formula	system	method	remark	smallest bonded O–Hf distance [Å]	maximum O–Hf bond length [Å]	length of the O-Mg bond to the adsorbed species [Å]
hydroxylated monoclinic HfO2(-111), with 2.3 terminal OH and 2.3 bridging OH per nm²	surface O atom (bonded to 3 Hf, and to Mg of the adsorbate; 1.2 Å below the adsorbate-free surface's top heavy atom) beside intact adsorbed MgCp2, coverage 0.76 per nm²	r²SCAN+rVV10	partly dissociated, with a bond stretched by over 18%	2.19	2.26	2.09